Computed values

compound; space group; case; theory; remark; result
monoclinic In2Ag2Au3(110) surface; C2/m; film 7.6 angstroms in thickness; SOGGA; -; work function 4.31 eV
Mg4Ga2BiSbN8; Pm; -; r2SCAN meta-GGA; -; "mass density 5.325 g/cm^3; mean NN distance 1.991 Å; a-axis lattice constant 5.404 Å; length of lattice vector b 6.662 Å; cell length c 5.885 Å; β (conventional cell) 90.05 deg"
Pb2CdSSe2; I4mm; -; PET-OMat-S (machine-learned potential); -; formation energy per atom -0.51 eV per atom
cubic PtFeTiLi(110) surface; F-43m; film 6.2 angstroms in thickness; r2SCAN+rVV10; doubtful; magnetic moment 0.39 μB/atom
monoclinic TaTi2SiGe5; C2; -; HSE03; -; "N(E) within ~0.4 eV of EF 0.280 states/eV per atom; mixing enthalpy with respect to C222 Ti2TaGe6 and C222 Ti2TaSi6 7.675 meV/atom"
tetragonal Mo5Nb2Ta; I4/mmm; hafnium-on-niobium substitution, 1/8 substitution; r2SCAN meta-GGA; -; "a-axis lattice constant 4.534 Å; cell length c 12.83 Å; average distance from the impurity site to the 8 nearest atoms 2.814 Å; lattice volume change on a per-atom basis 0.450 %"
Lu2Sn2O7; Fd-3m; Ca substituting for Lu, 1 in 8; HSE03; doubtful; "cell spin magnetic moment 0.500 μB; largest local spin magnetic moment μ_spin 0.047 μB"
rhombohedral AgCa2O6At; R3; neutral silver vacancy, vs. pure elements, 40 atoms/cell; r2SCAN+rVV10; -; defect formation energy 1.65 eV